r2SCAN+rVV10 run on Rb4In2S5 (P-1) finished: theoretical density = 3.55 g/cm3, formation energy with respect to competing phases = 1 meV/atom, cohesive energy (E_coh) = 3.42 eV atom⁻¹
hybrid DFT (HSE06) run on ordered CuIn0.5Ga0.5TeSe (C2, monoclinic) finished: Nv*K* for holes (HSE06) = 0.9, hole mass mh along the lowest-mass direction with the HSE06 hybrid functional = 0.24 m0, HSE06-calculated hole mass mh along the highest-mass direction = 0.62 m0, smallest HSE06 direct gap between the top two valence bands near the band edge = 0.07 eV, assured HSE06 complexity factor for holes = 0.9, assured DOS mass md* for holes from HSE06 = 0.36 m0